First-principles data

- wurtzite AlN in P63mc, Ni on Al's site, charge -2, 1 unpaired electron, no free-carrier scattering, 1e20 defects/cm³: HSE06 (partly with r2SCAN force constants) + T-matrix and Boltzmann transport (remark: the same calculation in r2SCAN missed its lab check on dopants that give free carriers; the defect's scattering is probably a little low; leaves out scattering by the defect's spin or reorientation; rough, as an atom is too loosely held to be harmonic) mean defect-induced phonon scattering rate at 2 THz 3.7 ns⁻¹, mean defect-induced phonon scattering rate at 3 THz 6.0 ns⁻¹, mean defect-induced phonon scattering rate at 4 THz 50 ns⁻¹, mean defect-induced phonon scattering rate at 6 THz 86 ns⁻¹, mean defect-induced phonon scattering rate at 8 THz 130 ns⁻¹, mean defect-induced phonon scattering rate at 12 THz 150 ns⁻¹
- TaN in P-62m, Mo_Ta defect, energetically preferred site among the inequivalent ones: PBEsol on r2SCAN geometries (remark: not checked against measurements; may not be converged with the cell's size) Mo impurity formation energy, referenced to bulk Mo and bulk Ta 1.66 eV
- gas-phase protolysis Ir(acac)3 + CH3OH → Ir(CH3O)(acac)2 + Hacac, Hacac: acetylacetone (enol), acac: acetylacetonate: ωB97M-V//ωB97X-D3(BJ) (remark: this method missed its lab check on activation energies; the saddle lies below the separated products) H(TS) − H(separated reactants) at 298 K on the singlet (S = 0) surface 83.5 kJ/mol
- α-cristobalite SiO2(101) with 4.9 single silanols per nm², band of the bend of OH bonded to Si (mixed with the Si-O stretch of OH bonded to Si; the 4th highest in wavenumber of 4 such; one mode per cell) at the reacting site after the step O-Ru(C5H5)* + HCOOH → O-Ru(O2CH)* + CpH (earlier: RuCp2 binds at O-H and loses Cp as CpH), 1.6 nm² cell: r2SCAN+rVV10 (remark: not checked against measurements; the product may have lower forms) infrared intensity I_⊥ (per cell, field perpendicular to the surface plane) 41 km/mol
- Ir(111), with a quarter layer of O in fcc hollows (2×2), gain peak (mostly the bend of CH bonded to two C and Ru; the 2nd highest in wavenumber of 3 such) in the infrared difference spectrum (after less before, reacting groups only, field normal to the surface, 20 cm-1 line width) of the step RuCp2 → C10H9Ru* + H* (RuCp2 dissociates at a C-H bond of a ring), 1.0 nm² cell: r2SCAN+rVV10 (remark: such values missed their lab check in r2SCAN+rVV10; the product may have lower forms) harmonic frequency ω 1078 cm^-1
- bulk solid phase of AgCl in Fm-3m, etch reaction AgCl(s) + HCOOH(g) → Ag(HCOO)(g) + HCl(g): rev-vdW-DF2//r2SCAN+rVV10 (remark: only r2SCAN+rVV10 has a lab check's verdict) net reaction energy per atom removed 2.61 eV
- aqueous cleavage of the Si-O bond of Si(CH3)2-O in the ring Si(CH3)2O(SiH2O)3 (a cluster model of a low-k organosilicate) by water, model with 3 extra explicit waters, reacting directly in pure water without forming an adduct: PBE0-D3(BJ)/SMD//B3LYP-D4 (remark: this method missed its lab check) Gibbs free energy barrier at 25 °C (largest rise from the reactants or any preceding minimum) 128.4 kJ/mol, log10 of the Eyring rate constant per bond (s⁻¹) in pure water at 25 °C -9.7
- bare In₀.₅Ga₀.₅As (110) substrate, C atom (bonded to 3 H and C; one of 2 alike) of intact adsorbed acetylacetone (enol), adsorbed at a surface density of 0.69 × 10¹⁴ per cm²: PBEsol ΔSCF on r2SCAN+rVV10 geometries (remark: not checked against measurements; the alloy is an ordered stand-in; less sure, as electrons probably drifted into a level that the hole pulls down) C 1s core-level shift relative to C bonded to 3 H and C in gas-phase Hacac, averaged over 2 such atoms -0.78 eV
- baddeleyite (ZrO₂), Nb_Zr–Oᵢ complex, charge 0, spin 1/2, about C1 symmetry, nucleus: Zr with 8 O at 2.07 to 2.36 Å, 2.12 Å from the atom with the most spin: HSE06 (remark: this charge is never the stable one; the isotropic part lacks core polarization) Zr-91 spin-dipolar hyperfine constant A_dip (A∥ = A_iso + 2A_dip) 0.39 MHz
- h-BN in P6₃/mmc, Be_B–C_N complex, at the measured lattice, charge 0, spin 1, about C2v symmetry, nucleus: Be with 2 N at 1.51 Å and 1 C at 1.76 Å, part of the defect, 1.76 Å from the atom with the most spin: HSE06 (remark: the ground state is unsure) ⁹Be hyperfine tensor principal value of least absolute size -2.38 MHz, intermediate-magnitude principal ⁹Be hyperfine value -2.64 MHz, ⁹Be hyperfine tensor principal value of greatest absolute size -11.7 MHz
- Mn substituting for Ni at the coincidence interface of NiAl(110) with two sheets of graphene, 1.04 nm² per solute atom, 9:20 coincidence of surface unit cells, 30° in-plane rotation, strain in graphene of 0.8% and -1.2%: rev-vdW-DF2 (remark: not checked against measurements; an idealized interface, with no sites tried inside the graphene) energy change on moving the solute from a substitutional site in bulk NiAl to the most stable segregation site -0.14 eV
- single Cu adatom on Pt(111) covered by one pseudomorphic Ru layer: transition-state theory on r2SCAN+rVV10 with PBEsol's prefactor (remark: not checked against measurements; the program warned about an electronic state; the slab's magnetism may be an artefact; the added element's arrangement is assumed) single-path hopping rate in the most favorable direction at 25 °C 2.4e+09 s⁻¹, single-path hopping rate in the most favorable direction at 100 °C 9.9e+09 s⁻¹, single-path hopping rate in the most favorable direction at 250 °C 4.9e+10 s⁻¹, single-path hopping rate in the most favorable direction at 400 °C 1.2e+11 s⁻¹
- otherwise hydrogen-terminated Si(110) surface, those unreacted Si-H bonds that were held in place (9 per cell) around the step H2O(g) → OH* + H* (at two bonded surface atoms (bare Si and bare Si)), 1.3 nm² per periodic cell: finite-field PBEsol (remark: not checked against measurements; the product may have lower forms; each bond is taken as a local mode) summed IR stretch intensity (after the step, E ⊥ surface) 64 km/mol
- reaction Ru(chd)(CO)3* → Ru(chd)(CO)2* + CO* on Ru(10-15), chd: 1,3-cyclohexadiene: RPBE//rev-vdW-DF2 (remark: this method puts whole depositions too far uphill) energy of reaction with all species adsorbed separately -0.93 eV
- first intermediate in the aqueous cleavage of the Sc-N bond of ScCl2(H2O)-NHSc(OH)2(H2O) (a cluster model of ScN) by H2O2 (keeping its O-O bond), 3 further explicit waters, etchant at 1 mol/L, a path on which the metal first binds the new group; at this point: with the bond whole and a new group other than water on the metal: ωB97M-V/SMD//B3LYP-D4 Sc-N WBO (bond to leaving group) 0.51, partial charge on the central Sc from IAO population analysis 1.14 e, IAO partial charge of the leaving nitrogen atom -0.98 e
- near-interface Si dangling bond (three N neighbours) with an extra Br, Si₃N₄ on polar-face GaN, N-face (000-1) GaN/a-Si₃N₄ interface 2, 1.0 Å into the Si₃N₄: HSE06 (remark: one site in one model; the passivant doesn't stay bonded at the defect; the defect moves or rebonds away from this site; its rebonding leaves an atom further out short of a bond) spin-only total magnetic moment of the supercell, charge state +2 0.00 Bohr magnetons, shortest bond length of the Br atom, to N, charge state +2 1.915 Å, partial charge of the bromine atom from intrinsic atomic orbitals, charge state +2 0.35 e
- reaction [CH3][N]1[SiH]2[N]([CH3])[C]12[CH3]* → cyclo[C(CH3)N(CH3)SiHN(CH3)]* on Ni/Si-terminated NiSi(010) (axes b < a < c): optB88-vdW//rev-vdW-DF2 (remark: the same calculation in rev-vdW-DF2 missed its lab check; a pose with a barely broken bond is lower; it probably has a faster way to split; an earlier saddle may be higher; further bonds break past the saddle) activation energy from the adsorbed reactant 0.01 eV
- aminated monoclinic HfO₂(001) with surface densities of 3.8 bridging NH₂/nm² and 3.8 bridging OH/nm², band of the rock of NH2 bonded to two Hf (3 modes per cell) at the reacting site before the step N-H* + HfCl4 → N-HfCl3* + HCl, 1.1 nm² per periodic cell: rev-vdW-DF2 (remark: such values missed their lab check in r2SCAN+rVV10) intensity-weighted centroid of the harmonic frequencies 573 cm^-1
- Ge dopant at the fcc-Cu Σ17[001](410) STGB, one impurity atom per 0.79 nm²: r2SCAN (remark: only its sign was checked against measurements) free-surface minus interface segregation energy per solute atom (Rice-Wang, negative = embrittling), with the most stable site on either fracture surface -0.60 eV, ΔW_sep (solute at its lowest-energy fracture-surface site) -0.12 J/m2
- one additional S atom incorporated in an amorphous Ru₅₀Ta₅₀ matrix, in one cell, at the most stable site, with nearby atoms Ru 2.33, Ru 2.39, Ta 2.44, Ta 2.46, Ta 2.48, Ru 2.50, Ta 2.76, Ru 2.82 Å away, without zero-point energy: RPBE on rescaled r2SCAN geometries (remark: not checked against measurements; a learned potential made the glass) solution energy E_sol at the lowest-energy site (per atom, referenced to triplet S₂ gas) -1.57 eV
- Ge(110) with one H bonded to every outermost Ge atom, etch step (*Ge)(*GeH)2GeI + I(g) → (*GeH)2GeI2 + *Ge• (I• breaking the Ge-Ge back bond), 1.36 nm² slab cell: HSE06-D3(BJ)//r2SCAN+rVV10 (remark: this method missed its lab check on barriers; its electronic state is in doubt; semilocal DFT tends to lower or remove radicals' barriers; without the halogen atom's spin-orbit coupling) transition-state energy relative to the separated reactants -0.09 eV
- Rh in Fm-3m, (111) cleavage through a layer of substitutional S on Rh sites, sulfur sheet concentration 4.0/nm², equivalent to 1 in every 4 primitive planar cells, neutral supercell, split at an interlayer distance of 2.19 Å: r2SCAN (remark: r2SCAN probably overstates the clean faces' magnetism) rigid-body separation energy E_sep at a crack opening of 0.25 Å 0.344 J/m2, rigid-body separation energy E_sep at a crack opening of 0.45 Å 0.851 J/m2, rigid-body separation energy E_sep at a crack opening of 0.9 Å 1.939 J/m2, rigid-body separation energy E_sep at a crack opening of 1.4 Å 2.727 J/m2, rigid-body separation energy E_sep at a crack opening of 2.2 Å 3.291 J/m2, energy per unit area to pull the two halves far apart without relaxation 3.555 J/m2
- α-aluminium trifluoride, Bi replacing Al: r2SCAN with HSE06 band edges (remark: spin-orbit coupling matters here, and is left out; an unsure finite-size correction; the carriers may be the host's own; a charge may not be stable; the host's gap may be too narrow) (2+/+) defect level above the top of the valence band 1.45 eV, (2+/+) defect level below the bottom of the conduction band 9.06 eV
- TiSi₂ in Fddd, random substitution of titanium by zirconium, c = 6.2/100 per lattice site, or 19% relative to Ti sites only: PBEsol root mean square deviation (RMSD) of atomic positions from the lattice sites 0.05 Å, largest principal lattice strain in any cell vs. the perfect crystal at the same volume (±2 points) 0.2 %
- gaseous Fe(CO)(NO)2, name: carbonyldinitrosyliron: G0W0@ωB97X-D3(BJ)//ωB97X-D3(BJ) (remark: not checked against measurements; spin-contaminated) E_B of occupied level 7 (numbered from the HOMO, degenerate levels grouped) 10.5 eV, E_B of occupied level 8 (numbered from the HOMO, degenerate levels grouped) 10.7 eV, E_B of occupied level 9 (numbered from the HOMO, degenerate levels grouped) 11.2 eV, E_B of occupied level 10 (numbered from the HOMO, degenerate levels grouped) 15.0 eV, E_B of occupied level 11 (numbered from the HOMO, degenerate levels grouped) 15.0 eV, E_B of occupied level 12 (numbered from the HOMO, degenerate levels grouped) 16.0 eV
- Zr in place of one Si atom 1.5 Å below the Si-terminated IrSi(011) surface, axes b < a < c: rev-vdW-DF2 (remark: this method missed its lab check on pure metals; a whole plane shifted sideways, so it may depend on the slab's size) substitutional energy of Zr at the Si site (μ_Zr and μ_Si from the pure solids) 0.61 eV
- β-Ga₂O₃ (C2/m) with 4.17% P occupancy of the Ga sublattice (N_P = 1.6×10²¹ cm⁻³), uncharged dopants in a regular array, each next to 4 oxygen atoms, r2SCAN lattice as before doping, mirror-only site symmetry, SOC ignored: LAK on r2SCAN geometries (remark: not checked against measurements; another form is close in energy, and other methods may prefer it; one dopant per cell can't show mixed charge states) free-carrier-to-dopant ratio n_free/N_dop (carriers in host bands) 0.00
- bimolecular gas-phase addition step HCOOH + WO₂Cl₂ → WO(HCOO)(OH)Cl₂: r2SCAN-D4//ωB97X-D3(BJ) (remark: not checked against measurements; part of the path wasn't followed, so the barrier may be higher) 298 K enthalpy of the transition structure for elementary step 2 of 2 on the singlet PES relative to infinitely separated reactants -43.3 kJ/mol
- CH₂CHCH₂ adsorbed on a MnP-type RhSi(011) slab (axes b < a < c), Si-terminated and precovered with 6.3 Cl per nm², slab cell with a surface area of 1.58 nm²: r2SCAN+rVV10//rev-vdW-DF2 (remark: the same calculation in rev-vdW-DF2 missed its lab check on clean surfaces) reaction energy of formation from gaseous CH₄ and gaseous H₂ 3.09 eV, adsorption energy penalty vs. the clean surface (positive = weaker binding) 0.71 eV
- Mo(CO)₆ on defective single-layer MoS₂ (unsupported), with 1 in 16 S sites of the top S layer vacant, adsorbed as the whole molecule, 0.72 per square nanometre: r2SCAN+rVV10 (remark: at best metastable, as a reacted form is lower in r2SCAN+rVV10) E_def(surface) 0.00 eV, adsorbate preparation energy 0.01 eV, interaction energy of the deformed adsorbate and surface -0.47 eV, non-local van der Waals contribution to the adsorption energy -0.38 eV
- molecule of O₂ occupying an interstice in an amorphous oxide of In and Zn in the atomic ratio 1:5, at a site beside a void where it rests at charge 0 as a triplet O2 molecule, with O bonded to Zn at 2.33 Å, Zn at 2.38 Å, Zn at 2.41 Å, and O bonded to Zn at 2.23 Å, Zn at 2.45 Å, Fermi level at the conduction band minimum, against O2 gas: HSE06 (remark: a learned potential made the glass; not checked against measurements, and a related check on crystals missed; without dispersion; one site in one model) formation energy in charge state -1 1.26 eV, formation energy in charge state -2 1.06 eV
- the reaction Al(C2H5)(dmap)* → Al(dmap)* + C2H5* on Al-terminated Ni2Al3(10-11), dmap: 1-dimethylamino-2-propoxide: harmonic transition-state theory on r2SCAN+rVV10//rev-vdW-DF2 (remark: the same calculation in rev-vdW-DF2 missed its lab check on barriers) base-10 logarithm of the forward reaction rate constant in s⁻¹ at 200 °C 3.8, base-10 logarithm of the forward reaction rate constant in s⁻¹ at 300 °C 5.3, base-10 logarithm of the forward reaction rate constant in s⁻¹ at 400 °C 6.4, log10(k_rev/s⁻¹) at 300 °C, per site at unit coverages 4.2